Within r²SCAN, CaLa2YRh in P4/mmm, no. 123 is found to have a resistivity times mean free path along worst axis of 19.2 ×10⁻¹⁶ Ω m².